Simulation summary

ZrTiSnS6 (P3m1) was studied in r2SCAN+D3(BJ), where its harmonic mean of the directional hole effective masses equals 0.919 m_0.
Within DFT-r2SCAN, Sn2MgCaO6 (R3, No. 146) (remark: doubtful) is found to have a harmonic mean of the directional hole effective masses of 3.074 m_0.
Cs2CdCl2Br2 (I4/mmm) was studied in SOGGA (remark: doubtful), where its harmonic mean of the directional hole effective masses equals 2.508 m_0.
Pb2SrCs2Se4 (C2/m, No. 12) was studied in r2SCAN+rVV10, where its harmonic mean of the directional hole effective masses equals 0.979 m_0.
ZrIn2ZnN4 (I-4, No. 82) was studied in mTASK (remark: doubtful), where its harmonic mean of the directional hole effective masses equals 1.636 m_0.
Within DFT-PBEsol, AlZn2CuTe4 (I-42m, No. 121) is found to have a harmonic mean of the directional hole effective masses of 0.237 m_0, a G_VRH of 24.92 GPa, a Young's modulus E in the Hill approximation of 64.78 GPa, a C11 of 75.43 GPa, a C12 of 42.82 GPa and a C13 of 43.26 GPa.
SnBa4SiSe8 (Pm, No. 6) was studied in r2SCAN+rVV10 (remark: doubtful), where its harmonic mean of the directional hole effective masses equals 0.435 m_0.
KRb2YI6 (R-3) was studied in PBEsol+D3(BJ)-ATM (remark: doubtful: it relaxed to a cell whose proportions differ from the given one's by over 8%), where its harmonic mean of the directional hole effective masses equals 0.758 m_0, its C11 equals 24.53 GPa, its C12 equals 14.58 GPa, its C13 equals 8.42 GPa, its C33 equals 11.26 GPa and its C44 equals 1.07 GPa.